Q: What does r2SCAN meta-GGA give for Ta0.46Ti0.31W0.23O2.46 glass (remark: a learned potential made the glass)?
A: The static relative permittivity εr is 17.1.

Q: What does r2SCAN meta-GGA give for Si0.84P0.09B0.07O2.01 glass (remark: a learned potential made the glass)?
A: The static relative permittivity εr is 3.86.

Q: What does r2SCAN+rVV10 give for Si-C-B glass (17 at.% C and 13 at.% B, balance Si, density 2.314 g/cm³) (remark: a learned potential made the glass)?
A: The E is 135 GPa, the average bond length d_avg is 2.151 angstrom, the E_form is 0.316 eV atom⁻¹ and the pressure (p) is -4.2 GPa.

Task: estimate the r2SCAN meta-GGA result for Se-Ga-Ge glass (30 at.% Ga and 10 at.% Ge, balance Se) (remark: a learned potential made the glass).
Answer: static relative permittivity εr 11.5

Q: What does r2SCAN meta-GGA give for Se0.55S0.18Ge0.16Te0.11 glass (remark: a learned potential made the glass)?
A: The static relative permittivity εr is 10.0.

Task: estimate the r2SCAN with HSE06's shift result for Al0.52Si0.27Ti0.11Hf0.1O1.74 glass (remark: a learned potential made the glass).
Answer: theoretical band gap energy by the Tauc method 4.37 eV and n at 633 nm 1.729

Q: What does r2SCAN with HSE06's shift give for amorphous Si69Y19Al12 oxynitride with 18% N (remark: a learned potential made the glass)?
A: The theoretical band gap energy by the Tauc method is 5.51 eV and the n at 633 nm is 1.711.

Task: estimate the r2SCAN+rVV10 result for La0.47Hf0.3Al0.23O1.65 glass (remark: a learned potential made the glass).
Answer: density (d) 6.654 g cm⁻³, E 99.9 GPa, mean number of nearest neighbours around a cation 6.17, average bond length d_avg 2.266 angstrom and E_form -3.65 eV atom⁻¹

Q: What does r2SCAN with HSE06's shift give for Se0.66As0.24Ge0.05Sb0.05 glass (remark: a learned potential made the glass; this method failed a lab check: Tauc gap, between like materials)?
A: The theoretical band gap energy by the Tauc method is 1.67 eV.

Task: estimate the r2SCAN meta-GGA result for glassy Ni0.55P0.25Fe0.11Co0.09 (remark: a learned potential made the glass).
Answer: density (d) 7.748 g cm⁻³, average number of nearest neighbors per atom 11.6, average bond length d_avg 2.472 angstrom and E_form -0.291 eV atom⁻¹

Q: What does r2SCAN with HSE06's shift give for Te0.44Sb0.33Ga0.15Se0.08 glass (remark: a learned potential made the glass; this method failed a lab check: Tauc gap, between like materials)?
A: The theoretical band gap energy by the Tauc method is 0.661 eV.

Task: estimate the r2SCAN+rVV10 result for amorphous Ta50Y50 oxide (remark: a learned potential made the glass).
Answer: density (d) 6.903 g cm⁻³, E 108 GPa, mean number of nearest neighbours around a cation 6.38, average bond length d_avg 2.165 angstrom and E_form -3.45 eV atom⁻¹

Q: What does r2SCAN with HSE06's shift give for YAlOx glass (Y:Al = 90:10) (remark: a learned potential made the glass)?
A: The theoretical band gap energy by the Tauc method is 5.24 eV and the n at 633 nm is 1.952.

Task: estimate the r2SCAN with HSE06's shift result for Zr0.31Hf0.28Ta0.23Ti0.18O2.12 glass (remark: a learned potential made the glass).
Answer: theoretical band gap energy by the Tauc method 4.48 eV and n at 633 nm 2.155

Q: What does r2SCAN meta-GGA give for Se0.64As0.36 glass (remark: a learned potential made the glass)?
A: The static relative permittivity εr is 10.1.

Task: estimate the r2SCAN with HSE06's shift result for ZrTiSiOx glass (Zr:Ti:Si = 78:15:7) (remark: a learned potential made the glass).
Answer: theoretical band gap energy by the Tauc method 4.51 eV and n at 633 nm 2.176

Task: estimate the r2SCAN+rVV10 result for B0.54Si0.46O1.73 glass (remark: a learned potential made the glass).
Answer: density (d) 1.969 g cm⁻³, E 33.3 GPa, mean number of nearest neighbours around a cation 3.45, average bond length d_avg 1.501 angstrom and E_form -2.74 eV atom⁻¹

Q: What does r2SCAN+rVV10 give for Nb0.88La0.12O2.38 glass (remark: a learned potential made the glass)?
A: The mean number of nearest neighbours around a cation is 5.79, the average bond length d_avg is 2.047 angstrom and the E_form is -2.96 eV atom⁻¹.

Task: estimate the r2SCAN with HSE06's shift result for silicon-nitrogen-hydrogen glass (64 at.% Si, 9 at.% N and 27 at.% H, density 2.388 g/cm³) (remark: a learned potential made the glass; this method failed a lab check: refractive index).
Answer: n at 633 nm 3.829

Task: estimate the r2SCAN meta-GGA result for amorphous Fe40Co30Zr20Cr10 (remark: a learned potential made the glass).
Answer: density (d) 7.613 g cm⁻³, average number of nearest neighbors per atom 12.5, average bond length d_avg 2.700 angstrom and E_form 0.0567 eV atom⁻¹

Q: What does r2SCAN with HSE06's shift give for Ge0.33Sb0.28Se0.23S0.16 glass (remark: a learned potential made the glass; this method failed a lab check: Tauc gap, between like materials)?
A: The theoretical band gap energy by the Tauc method is 0.525 eV.

Task: estimate the r2SCAN with HSE06's shift result for Se0.92Sn0.08 glass (remark: a learned potential made the glass).
Answer: n at 1550 nm 2.691

Task: estimate the r2SCAN meta-GGA result for glassy Co0.49Fe0.24Zr0.15Si0.12 (remark: a learned potential made the glass).
Answer: density (d) 7.641 g cm⁻³, average number of nearest neighbors per atom 12.5, average bond length d_avg 2.641 angstrom and E_form -0.142 eV atom⁻¹

Q: What does r2SCAN meta-GGA give for Al0.5Si0.3Y0.2O1.65 glass (remark: a learned potential made the glass)?
A: The static relative permittivity εr is 7.93.